Calculations on GaInAs<sub>2</sub> (space group P3m1) with r2SCAN (remark: doubtful: the gap is so narrow that the bands may be crossed or inverted) yield a calculated E<sub>g</sub> (direct) of 0.048 eV. In experiments on Ga0.5In0.5As (alloy, F-43m), the band gap is 0.75 eV. Calculations on Mg<sub>5</sub>Eu (space group Cmmm) with r2SCAN (remark: not the ground state) yield an average DOS within approximately ±0.2 eV of the Fermi level of 0.785 states/eV per atom, a spin polarization ratio near the Fermi energy of 54.11 %, a largest atomic spin magnetic moment of 6.579 Bohr magnetons and a ΔE (vs. P6/mmm phase) of 35.55 meV/atom. Calculations on InCd<sub>2</sub>LiSe<sub>4</sub> (space group I-42m) with GW (G0W0 from PBE) yield a calculated E<sub>g</sub> (direct) of 2.121 eV. With HSE06, we obtain for RbKCdO2 (space group I4mm) (-1.5% biaxial strain in the (001) plane) a calculated band-gap energy of 2.99 eV. Calculations on WNb<sub>2</sub>MoSe<sub>8</sub> (space group Pmm2) with rVV10 yield a V/N of 22.1 Å^3/atom. Calculations on Sr2Ga2Bi (space group Cmmm) (+3% biaxial strain in the (001) plane) with r2SCAN yield a V/N of 30.3 Å^3/atom. With rev-vdW-DF2, we obtain for CoAuCl<sub>3</sub> (space group Cmc2<sub>1</sub>) (in the unit cell of AgCoCl<sub>3</sub>) a total magnetic moment per atom of 0.60 μB per atom. With revTPSS, we obtain for Ba2IrAu (space group R3m) a mean carrier speed at the Fermi energy of 2.221 10⁵ m/s. Calculations on Al<sub>2</sub>Ga<sub>3</sub>N<sub>3</sub>As<sub>2</sub> (space group Cm) with r2SCAN yield an average nearest-neighbor distance at the 4-coordinate As site of 2.365 Å. Calculations on Cu<sub>3</sub>CoSc<sub>4</sub> (space group P4/mmm) ((001) plane strained biaxially by -2.4%) with r2SCAN (remark: doubtful) yield a largest atomic spin magnetic moment of 1.233 Bohr magnetons and a total energy per atom referenced to zero strain of 8.231 meV/atom. Calculations on Zn<sub>3</sub>AuZr<sub>2</sub> (space group R-3m) with r2SCAN yield a reflectance at 589 nm of 53.46 %, a n at 589 nm of 2.570, a 589 nm extinction coefficient of 3.057, a n at 193 nm of 1.282 and a 193 nm extinction coefficient of 2.826. With PET-OMat-S (machine-learned potential), we obtain for Ga2AlAs3 (space group F222) a formation energy from the elements of -0.02 eV atom⁻¹. With HSE06, we obtain for GaLaTeSe (space group Pm) a formation energy from the elements of -1.41 eV atom⁻¹. Calculations on C<sub>14</sub>H<sub>14</sub>N<sub>4</sub>O<sub>6</sub> (space group P-1) with HSE03 yield a calculated band-gap energy of 3.21 eV. Calculations on Cu<sub>2</sub>PdSi (space group Amm2) with PBEsol yield a V/N of 12.6 Å^3/atom. With RPA@PBEsol, we obtain for Mo2Ru (space group P-3m1) (remark: doubtful: it includes the strain energy of another functional's geometry) a formation energy from the elements of 0.15 eV atom⁻¹. Calculations on Zr<sub>3</sub>SiO<sub>8</sub> (space group I-42m) with HSE06 yield an a-axis length of 4.952 Å, a c of 10.42 Å, a crystal density of 5.588 g/cm3 and a mean nearest-neighbour distance of 1.882 Å. With PET-OMAD-S (machine-learned potential), we obtain for Al<sub>4</sub>In<sub>2</sub>P<sub>5</sub>Sb (space group P3m1) a V/N of 23.3 Å^3/atom. With PET-MAD-S 1.6+D3(BJ) (machine-learned potential), we obtain for Te<sub>2</sub>Se (space group R3m) a V/N of 30.6 Å^3/atom. With PBEsol, we obtain for Ti5In11 (space group P4mm) a crystal density of 7.828 g/cm3, a mean nearest-neighbour distance of 2.946 Å, an a-axis length of 4.212 Å, a c of 17.96 Å and an average nearest-neighbor distance at the 12-coordinate In site of 3.054 Å. Calculations on Zn<sub>3</sub>MgSe<sub>4</sub> (space group P-4m2) with PBEsol yield an ε<sub>s</sub> of 9.5. Calculations on OsNaOBr<sub>4</sub> (space group C2/m) with rev-vdW-DF2 yield a V/N of 23.8 Å^3/atom. With HSEsol, we obtain for Pt<sub>3</sub>Se<sub>2</sub> (space group R32) a bulk modulus B of 144 GPa. With rVV10, we obtain for monoclinic CBr4 (space group C2/c) (at 6 GPa) a lowest ω<sub>opt</sub>(Γ) (< 0 if imaginary) of 26.98 1/cm.